PW91 gives a sheet of ZrSeTe (-2% biaxial strain in its plane) a N(E) within ~0.2 eV of E_F of 0.288 states/eV per atom.
GGA-PBEsol gives tetragonal AlVO₄ in I4₁/a, no. 88 a lowest Γ-point phonon frequency excluding acoustic modes (imaginary reported as negative) of -118.8 cm-1.
r²SCAN predicts that monoclinic CSi₂O₆ in C2, no. 5 has an effective mass of electrons of 0.52 m_0.
GGA-PBEsol predicts that tetragonal SrPbHf₂O₆ in P4/nbm, no. 125 has a mean atomic volume of 13.5 A^3/atom.
GGA-PBEsol predicts that rhombohedral Ru₄Sn₃Si in R3, no. 146 has a mean atomic volume of 16.0 A^3/atom.
GGA-PBE gives In2GaYN4 in Cm an effective mass of electrons of 0.09 m_0.
HSE06@PBE predicts that a sheet of W3Se5S (+1% biaxial strain in its plane) has a calculated minimum vertical band gap of 2.127 eV.
PBE0@PBE gives orthorhombic AgInSeS in I2₁2₁2₁, no. 24 (lattice parameters set to AgGaSeS values) a calculated minimum vertical band gap of 2.053 eV.